Simulation summary

perovskite SrZrO3:Sn (4 Sn_Zr per 8 f.u.), single SQS realization in space group P-1, no external stress, a ≤ b ≤ c in the pseudocubic frame
functional: PBEsol on r2SCAN+rVV10 geometries
remark: not checked against measurements
mean Born effective charge of Sn along a: 4.45 e
mean Born effective charge of Sn along b: 4.44 e
mean Born effective charge of Sn along c: 4.44 e
mean Born effective charge of O along a: -2.52 e
mean Born effective charge of O along b: -2.54 e
mean Born effective charge of O along c: -2.54 e